{"compound": "Na2H2ClF3", "space_group": "Pm", "system": "+3% biaxial strain in the (001) plane", "method": "HSE06", "longest Na bond length in the first coordination shell [Å]": 2.947, "εzz (z normal to the (001) plane) [%]": -1.804}